DFT results

Formula, Symmetry, Theory, Result
Na2MnNp2S6, C2/m, r2SCAN meta-GGA, electron mass (at 2° from a) 18 m_e; electron mass (along b) 24 m_e
H-type La2O7Si2, -, r2SCAN meta-GGA, electron mass (at 10° from b) 6.0 m_e; electron mass (at 26° from a) 24 m_e; electron mass (at 26° from the normal to the ab plane) 32 m_e